Simulation summary

## Ta$_{2}$NbV$_{3}$Mn$_{6}$ in Cmmm
r2SCAN results
mean density of states in a window of roughly ±0.4 eV centred on E$_{F}$: 0.355 states/eV per atom

## PtSi$_{2}$ in Pnnm
TPSS results
mean density of states in a window of roughly ±0.4 eV centred on E$_{F}$: 0.321 states/eV per atom

## ordered WNbS$_{0.5}$Se$_{3.5}$ in P3m1
r2SCAN+rVV10 results
mean density of states in a window of roughly ±0.4 eV centred on E$_{F}$: 0.387 states/eV per atom

## Au2Pb2BiSb in P-4m2
WC results
remark: doubtful
mean density of states in a window of roughly ±0.4 eV centred on E$_{F}$: 0.363 states/eV per atom